orthorhombic ordered Sc0.5Ga0.5N [Pmc2_1, No. 26] / r2SCAN / B0 161 GPa
triclinic InAsSe [P-1, No. 2], temperature: 300 / r²SCAN+rVV10 / phonon thermal conductivity κph in the direction where it is highest, from the Boltzmann equation with r2SCAN at 300 K 3.84 W/mK / isotropic average of the lattice thermal conductivity tensor at 300 K without isotopic disorder (phonon Boltzmann equation, r2SCAN meta-GGA) 2.79 W/mK / four-phonon scattering rate of heat-carrying phonons normalized to their total rate at 300 K (Boltzmann equation, r2SCAN functional) 9.0 % / cutoff MFP giving half of the total lattice thermal conductivity at 300 K by the BTE with the r2SCAN meta-GGA 47.4 nm / a-axis lattice thermal conductivity at 300 K (r2SCAN, phonon BTE) 3.80 W/mK / κL along b at 300 K (r2SCAN, phonon BTE) 3.69 W/mK
rhombohedral AlZnSbTe [R3m, No. 160] / r2SCAN (remark: the doped crystal may be unstable) / r2SCAN electron-phonon coupling constant λ at a doping of 0.1 electrons per atom 0.64 / α²F-weighted log-average phonon energy from r2SCAN with 0.1 excess electrons per atom 8.6 meV / anisotropic Tc at a doping of 0.1 electrons per atom (r2SCAN) 2.4 K / Tc at 0.1 e/atom electron doping (r2SCAN) 2.3 K
perovskite CoTmO3 / r²SCAN+U (remark: 4f moments left out) / magnetic moment per atom 0.00 μB/atom
V5P2N [Pbam] / r2SCAN / ΔHf -0.98 eV atom⁻¹
orthorhombic CuGd3O6 [Amm2, No. 38] / r²SCAN+U / lowest optical phonon frequency at Γ 63 cm-1
orthorhombic SnTaTi2 [Cmcm, No. 63] / Meep, on r²SCAN / WGP ER (λ = 365 nm) 34.7 dB / wire-grid polarizer transmittance at 365 nm 64 %
tetragonal Ga8NiSc2 [P4/mmm, No. 123] / r2SCAN / volume per atom 16.3 Å^3/atom